Calculated properties

MgZn3O4 [Pm], external pressure of 2 GPa by rigid-ion Morse (force field) -> mean atomic volume 11.6 A^3/atom
HgGa2S4 [Ama2], +2.4% biaxial strain in (001), no Poisson relaxation by PET-OMAD-S (machine-learned potential) -> E_strain 6.038 meV per atom, average in-plane normal stress (+ tensile, − compressive) 1.735 GPa
CrGa4 [C2/m] by GGA-PBE -> mean density of states in a window of roughly ±0.4 eV centred on E_F 0.487 states/eV per atom, maximum local spin moment 2.404 μB
SiGe [P-3m1], +4.5% biaxial strain in the (0001) plane by PET-OMAD-S (machine-learned potential) -> mean atomic volume 22.8 A^3/atom
Hg2MgSeTe2 [I-4m2] by HSE -> calculated direct gap E_g,dir 0.742 eV
SiGe2N4 [R3m] by WC -> calculated band gap E_g 1.74 eV
Mg4TeO7 [F-43m] by MACE-MPA-0 (machine-learned potential) -> lowest zone-center optical phonon frequency (negative if imaginary) 98.72 cm^-1
Bi2ScAlO6 [P4/mmm] by GGA-PBEsol -> calculated band gap E_g 0.86 eV